First-principles data

[GLLB-SC] tetragonal perovskite SrHfO₃, [110] axis strained uniaxially by +1.5% (remark: doubtful): reciprocal of the direction-averaged inverse hole effective mass = 2.361 m0
[PBEsol+SOC] C1 Co1 Ho1 in P4₂/mmc, at 2.5 gigapascals: magnetic moment = 1.37 μB/atom